Simulation summary

## Sb5Te4 [P-3m1]
DFT (r2SCAN) results
root-mean-square Fermi velocity: 6.73 10⁵ m/s
plasma frequency along a: 4.41 eV
plasma frequency along b: 4.41 eV
plasma frequency along c: 3.07 eV

## InNb2O6 [P42/mnm]
DFT (r2SCAN) results
root-mean-square Fermi velocity: 1.26 10⁵ m/s